HSE06 run on W on Ga's site with added H near the interface of amorphous SiO2 on amorphous InGaZnO4 (model 2), 1.8 Å into the amorphous InGaZnO4 from interface 1 (remark: one site in one model; includes a wider rearrangement of the stack; an unsure charge correction; the passivant doesn't stay bonded at the defect; not checked against measurements) finished: binding energy (positive if bound) relative to a free H atom (charge +3 before and after) = 1.84 eV, binding energy (positive if bound) relative to a free H atom (Fermi level at the VBM of amorphous InGaZnO4) = 5.07 eV, binding energy (positive if bound) relative to a free H atom (Fermi level at mid-gap of amorphous InGaZnO4) = 3.76 eV, binding energy (positive if bound) relative to a free H atom (Fermi level at the CBM of amorphous InGaZnO4) = 2.45 eV
r2SCAN run on an O vacancy with added H near the interface of amorphous HfO2 on amorphous Al2O3, 5.0 Å into the amorphous Al2O3 from interface 1 (remark: one site in one model; the defect moves or rebonds away from this site; an unsure charge correction; a lower structure may be missing; the passivant doesn't stay bonded at the defect; not checked against measurements) finished: binding energy (positive if bound) relative to a free H atom (charge +2 before and after) = -0.58 eV
HSE06 run on an O vacancy with added H near the interface of orthorhombic Hf0.5Zr0.5O2(100) on amorphous SiO2, 3.0 Å into the orthorhombic Hf0.5Zr0.5O2 from interface 1 (remark: one site in one model; not checked against measurements) finished: binding energy (positive if bound) relative to a free H atom (charge +1 before and after) = 3.60 eV, binding energy (positive if bound) relative to a free H atom (charge 0 before and after) = 2.78 eV
HISS run on •N≡Ga3 dangling bond with an added H, near the interface of Si₃N₄ on GaN(11̄00), 0.8 Å into the GaN from interface 1 (remark: one site in one model; a lower structure may be missing; not checked against measurements) finished: binding energy (positive if bound) relative to a free H atom (Fermi level at the VBM of GaN) = 3.56 eV, binding energy (positive if bound) relative to a free H atom (Fermi level at mid-gap of GaN) = 4.83 eV, binding energy (positive if bound) relative to a free H atom (Fermi level at the CBM of GaN) = 2.80 eV
HISS run on C_O + H near the interface of amorphous HfO₂ on amorphous In₃GaZn₂O₈, 0.5 Å into the amorphous In3GaZn2O8 from interface 1 (remark: one site in one model; includes a wider rearrangement of the stack; not checked against measurements) finished: binding energy (positive if bound) relative to a free H atom (charge +2 before and after) = 1.74 eV, binding energy (positive if bound) relative to a free H atom (charge +1 before and after) = 3.03 eV, binding energy (positive if bound) relative to a free H atom (charge 0 before and after) = 3.48 eV, binding energy (positive if bound) relative to a free H atom (Fermi level at the CBM of amorphous In3GaZn2O8) = 3.20 eV
r2SCAN run on a regular Ge-Ge bond with added H near the interface of GeO2 on Ge(001), 1.1 Å into the Ge from interface 1 (remark: one site in one model; the passivant doesn't stay bonded at the defect; the defect moves or rebonds away from this site; includes a wider rearrangement of the stack; not checked against measurements) finished: binding energy (positive if bound) relative to a free H atom (charge 0 before and after) = 2.06 eV, binding energy (positive if bound) relative to a free H atom (Fermi level at mid-gap of Ge) = 2.32 eV, binding energy (positive if bound) relative to a free H atom (Fermi level at the CBM of Ge) = 2.45 eV
r2SCAN run on Si vacancy with added H near the interface of HfSiO₄ on Si(001), 3.1 Å into the Si from interface 1, the upper (001) face of Si against HfSiO4 (remark: one site in one model; includes a wider rearrangement of the stack; the defect moves or rebonds away from this site; its depth differs with its charge; not checked against measurements) finished: binding energy (positive if bound) relative to a free H atom (Fermi level at the VBM of Si) = 2.12 eV
HSE06+D3(BJ) run on an O dangling bond (backed by two Hf) with added H near the interface of amorphous HfO2 on monolayer MoS2, 1.2 Å into the amorphous HfO2 from interface 2 (remark: one site in one model; a lower structure may be missing; not checked against measurements) finished: binding energy (positive if bound) relative to a free H atom (charge 0 before and after) = 5.10 eV, binding energy (positive if bound) relative to a free H atom (Fermi level at mid-gap of monolayer MoS2) = 4.29 eV, binding energy (positive if bound) relative to a free H atom (Fermi level at the CBM of monolayer MoS2) = 3.23 eV
HISS run on Si_2Ge≡Ge• dangling bond with added H, near the SiO₂/relaxed Si₀.₅Ge₀.₅(001) interface, 0.6 Å into the Si0.5Ge0.5 from interface 2 (remark: one site in one model; a lower structure may be missing; the same calculation in HSE06 missed its lab check) finished: binding energy (positive if bound) relative to a free H atom (charge 0 before and after) = 3.25 eV, binding energy (positive if bound) relative to a free H atom (Fermi level at the VBM of Si0.5Ge0.5) = 3.25 eV, binding energy (positive if bound) relative to a free H atom (Fermi level at mid-gap of Si0.5Ge0.5) = 3.25 eV, binding energy (positive if bound) relative to a free H atom (Fermi level at the CBM of Si0.5Ge0.5) = 2.86 eV
r2SCAN run on Si on Ga's site with added H near the interface of Si3N4 on the polar faces of Al0.25Ga0.75N, 3.2 Å into the Al0.25Ga0.75N from interface 1, the metal face, (0001), of Al0.25Ga0.75N against Si3N4 (remark: one site in one model; not checked against measurements) finished: binding energy (positive if bound) relative to a free H atom (Fermi level at the CBM of Al0.25Ga0.75N) = 1.51 eV
r2SCAN run on P_Si–H complex near the interface between SiO₂ and the polar faces of 4H-SiC, 3.2 Å into the 4H-SiC from interface 1, the Si face, (0001), of 4H-SiC against SiO2 (remark: one site in one model; not checked against measurements) finished: binding energy (positive if bound) relative to a free H atom (charge +1 before and after) = 0.23 eV, binding energy (positive if bound) relative to a free H atom (charge 0 before and after) = 2.06 eV, binding energy (positive if bound) relative to a free H atom (Fermi level at mid-gap of 4H-SiC) = 0.44 eV, binding energy (positive if bound) relative to a free H atom (Fermi level at the CBM of 4H-SiC) = 1.74 eV
HISS run on arsenic vacancy with H added, close to the interface between Al₂O₃ and As-terminated In₀.₅Ga₀.₅As(001), 1.1 Å into the In0.5Ga0.5As from interface 1, the upper As-terminated (001) face of In0.5Ga0.5As against Al2O3 (remark: one site in one model; its depth differs with its charge; not checked against measurements) finished: binding energy (positive if bound) relative to a free H atom (charge 0 before and after) = 2.59 eV
HISS run on Sn on Ga's site with added H near the interface of amorphous Al2O3 on β-Ga2O3(-201), 0.5 Å into the β-Ga2O3 from interface 1 (remark: one site in one model; not checked against measurements) finished: binding energy (positive if bound) relative to a free H atom (charge +1 before and after) = 1.18 eV, binding energy (positive if bound) relative to a free H atom (Fermi level at the VBM of β-Ga2O3) = 6.26 eV, binding energy (positive if bound) relative to a free H atom (Fermi level at mid-gap of β-Ga2O3) = 3.58 eV
r2SCAN run on N on Ge's site with added H near the interface of pseudomorphic Si0.5Ge0.5 on Si(001), 3.1 Å into the Si0.5Ge0.5 from interface 1 (remark: one site in one model; the passivant doesn't stay bonded at the defect; not checked against measurements) finished: binding energy (positive if bound) relative to a free H atom (charge 0 before and after) = 2.63 eV, binding energy (positive if bound) relative to a free H atom (Fermi level at the VBM of Si0.5Ge0.5) = 2.63 eV, binding energy (positive if bound) relative to a free H atom (Fermi level at mid-gap of Si0.5Ge0.5) = 2.55 eV
r2SCAN run on Si on Ga's site with added H near the interface of Al2O3 on GaN(0001), 3.5 Å into the GaN from interface 1, the Ga face, (0001), of GaN against Al2O3 (remark: one site in one model; the passivant doesn't stay bonded at the defect; not checked against measurements) finished: binding energy (positive if bound) relative to a free H atom (charge +1 before and after) = -0.45 eV
r2SCAN run on (V_O + H) complex near the SiO₂/Si₀.₇₅Ge₀.₂₅(110) interface with Si₀.₇₅Ge₀.₂₅ coherently strained to Si, 0.3 Å into the amorphous SiO2 from interface 1 (remark: one site in one model; includes a wider rearrangement of the stack; not checked against measurements) finished: binding energy (positive if bound) relative to a free H atom (charge -1 before and after) = 3.27 eV
HISS run on O vacancy with added H near the interface of monoclinic HfO₂(001) on amorphous SiO₂, 0.5 Å into the monoclinic HfO2 from interface 2 (remark: one site in one model; includes a wider rearrangement of the stack; the passivant doesn't stay bonded at the defect; its depth differs with its charge; not checked against measurements) finished: binding energy (positive if bound) relative to a free H atom (charge +2 before and after) = 2.29 eV, binding energy (positive if bound) relative to a free H atom (Fermi level at the VBM of monoclinic HfO2) = 6.02 eV
HISS run on Se vacancy with added H near the interface of amorphous Al₂O₃ on monolayer WSe₂, 1.6 Å into the monolayer WSe2 from interface 1 (remark: one site in one model; includes a wider rearrangement of the stack; not checked against measurements) finished: binding energy (positive if bound) relative to a free H atom (charge -1 before and after) = 2.62 eV, binding energy (positive if bound) relative to a free H atom (charge -2 before and after) = 2.61 eV, binding energy (positive if bound) relative to a free H atom (Fermi level at the CBM of monolayer WSe2) = 2.62 eV
r2SCAN run on near-interfacial V_O defect with one H atom added, a-Al₂O₃ on a-InGaZnO₄, 0.4 Å into the amorphous Al2O3 from interface 2 (remark: one site in one model; the defect moves or rebonds away from this site; an unsure charge correction; a lower structure may be missing; the passivant doesn't stay bonded at the defect; includes a wider rearrangement of the stack; not checked against measurements) finished: binding energy (positive if bound) relative to a free H atom (charge +2 before and after) = 0.61 eV